Calculated properties

[DFT (PBE)] Na₂Li₂BaSr₃H₁₂ (P4̄m2, no. 115) (remark: doubtful: the cell and its end members may not have kept one structure): NaLiBa₂H₆–NaLiSr₂H₆ mixing energy (Fm3̄m endmembers as reference) = 3.286 meV atom⁻¹